DFT results

antiparallel-stacked CdI2 bilayer in the AbC AcB configuration, stacking written from the bottom layer up, anion sites capitalized by LDA (remark: not checked against measurements) → vdW gap d_vdW (atomic plane to atomic plane) 3.279 angstrom, electrostatic potential difference (vacuum above minus vacuum below) 9.4 mV, interlayer shear frequency ω_S in the rigid-layer model 12.8 cm^-1, wavenumber of the rigid-layer breathing mode 23.8 cm^-1, avg. ESP at upper-layer atoms minus avg. ESP at lower-layer atoms 11.4 mV
bilayer InS (GaSe type), antiparallel, AbbA BaaB, stacking written from the bottom layer up, anion sites capitalized by r2SCAN+rVV10 → vdW gap d_vdW (atomic plane to atomic plane) 3.043 angstrom, interlayer shear frequency ω_S in the rigid-layer model 14.8 cm^-1, wavenumber of the rigid-layer breathing mode 27.6 cm^-1
2L MoSi2N4 (parallel, AbBcBbA BcCaCcB), +2% in-plane biaxial strain, sites labeled bottom to top, uppercase for anions and lowercase for cations by r2SCAN+rVV10 (remark: not checked against measurements) → vdW gap d_vdW (atomic plane to atomic plane) 2.987 angstrom, electrostatic potential difference (vacuum above minus vacuum below) 161.3 mV, interlayer shear frequency ω_S in the rigid-layer model 19.6 cm^-1, wavenumber of the rigid-layer breathing mode 34.1 cm^-1, avg. ESP at upper-layer atoms minus avg. ESP at lower-layer atoms 157.8 mV, net electron gain of the top layer from the bottom layer -3.31 ×10¹² cm⁻²
bilayer of HfSSe (S-Hf-Se from the bottom) on HfSe2 in AbC AcB stacking, anion positions in capital letters, lowest plane first, strained to remove the lattice mismatch by r2SCAN+rVV10 (remark: not checked against measurements) → vdW gap d_vdW (atomic plane to atomic plane) 3.150 angstrom, electrostatic potential difference (vacuum above minus vacuum below) -23.3 mV, interlayer shear frequency ω_S in the rigid-layer model 11.8 cm^-1, wavenumber of the rigid-layer breathing mode 26.7 cm^-1, net electron gain of the top layer from the bottom layer -0.70 ×10¹² cm⁻²
monolayer ZrSSe on monolayer SnS2, Se-Zr-S from the bottom, in AbC AbC stacking, anion positions in capital letters, lowest plane first, strained to remove the lattice mismatch by LDA (remark: not checked against measurements) → vdW gap d_vdW (atomic plane to atomic plane) 2.736 angstrom, electrostatic potential difference (vacuum above minus vacuum below) 104.7 mV, interlayer shear frequency ω_S in the rigid-layer model 24.1 cm^-1, wavenumber of the rigid-layer breathing mode 38.6 cm^-1
vertical stack of monolayer ZrS2 (top) and polar monolayer CuBiP2S6 (bottom), ZrS2(√3×√3)/polar layer(1×1), interlayer twist 30°, polar layer strained to commensurability, its Cu-free face at the interface, its dipole away from the interface by rev-vdW-DF2 (remark: not checked against measurements) → vdW gap d_vdW (atomic plane to atomic plane) 3.000 angstrom, electrostatic potential step ΔV (upper minus lower vacuum) -0.363 V
a bilayer of GaSe-type Ga2SeTe (Te-Ga-Ga-Se from the bottom) on GaSe-type Ga2SeTe (Se-Ga-Ga-Te from the bottom) in AbbA BaaB stacking, sites lettered from the bottom, anions in capitals by rev-vdW-DF2 (remark: not checked against measurements; sensitive to the choice of valence shells) → vdW gap d_vdW (atomic plane to atomic plane) 3.470 angstrom
bilayer of H-MoSTe (S-Mo-Te from the bottom) on H-MoSTe (Te-Mo-S from the bottom) in AbA BaB stacking, stacking written from the bottom layer up, anion sites capitalized by rev-vdW-DF2 (remark: not checked against measurements; sensitive to the choice of valence shells) → vdW gap d_vdW (atomic plane to atomic plane) 3.007 angstrom